Within optB88-vdW, Al₄NbSc (F4̄3m, no. 216) (remark: without LO-TO splitting) is found to have a highest zone-center phonon of 506 cm-1. Within PET-OMAD-S (machine-learned potential), CdZnCuMgSe₄ (I4̄, no. 82) (2 GPa) (remark: without LO-TO splitting) is found to have a highest zone-center phonon of 296 cm-1. Within MACE-MPA-0 (machine-learned potential), BiNi₃ (Fmmm, no. 69) is found to have a volume of 14.0 Å³/atom. Gd3InO (P-4m2) was studied in SevenNet-l3i5 (machine-learned potential), where its elastic Debye temperature equals 232.3 K. Ni₂Ge (P6̄2m, no. 189) was studied in WC, where its density of states within about 0.2 eV of the Fermi level equals 0.333 states/eV per atom. SrB₂Te₄ (Cccm, no. 66) was studied in r²SCAN, where its theoretical smallest direct gap equals 0.573 eV. Within GGA-PBEsol, RhAsSe (P213) (remark: without LO-TO splitting) is found to have a highest zone-center phonon of 277 cm-1. BiFrBr₆ (R3̄, no. 148) (biaxial ε_∥ = +2.25%, (112̄0) plane) was studied in r²SCAN+rVV10, where its volume equals 36.1 Å³/atom. Cs2AuCuSe2 (C2/m) was studied in r²SCAN+D3(BJ)-ATM, where its static dielectric constant equals 7.0. Within r²SCAN, NiFe₂Mn (I4/mmm, no. 139) (remark: doubtful: it relaxed to a cell whose proportions differ from the given one's by over 8%) is found to have a magnetic moment of 2.43 μB/atom. Within GGA-PBEsol, HgCdMg₂Te₄ (P3m1, no. 156) is found to have a formation energy of -0.54 eV/atom. Ag8SF6 (R-3) was studied in PET-MAD-S 1.6 (machine-learned potential), where its volume equals 16.1 Å³/atom.